Calculated properties

HSE06 gives Al2TaVO8 (I-4, #82) a calculated band gap of 3.48 eV.